According to PBE, CaVO2Se (#38) has a volume of 15.9 Å³/atom.